Computed values

| crystal | case | theory | remark | result |
|---|---|---|---|---|
| a-In–Ga–Zn–O with cation ratio In:Ga:Zn = 10:1:1 | In atom (bonded to 5 O; 3.60 Å from the defect) at an O vacancy (charge 0; the missing O was bonded to 3 In; nearest metals In at 1.4 Å, In at 2.1 Å, In at 2.2 Å, In at 3.2 Å and In at 3.6 Å) | r²SCAN | such values missed their lab check, which had only other elements; a learned potential made the glass | C_Q (e²qQ/h) of ¹¹⁵In -256 MHz; electric-field-gradient (EFG) asymmetry η 0.81 |
| OH-terminated amorphous SiO$_{2}$ (4.1 OH nm⁻²) | N atom (in C7H11HfN; bonded to 2 C and Hf; accepting an H bond from O) of the adsorbed product of the step O-H* + O-Hf(C5H5)(NMe2)2* → (O)2Hf(C5H5)(NMe2)* + HNMe2 (earlier: HfCp(NMe2)3 binds at O-H and loses NMe2 as HNMe2), surface concentration Γ = 0.69 nm⁻² | PBEsol ΔSCF on r2SCAN+rVV10 geometries | its lab check passed, but had no case like this; one small patch, and a learned potential made the glass; the surface is metastable, as it has a lower form; the product may have lower forms | N 1s binding energy (referenced to the vacuum level of the adsorbate-free surface, calibrated to one measured line) 404.04 eV |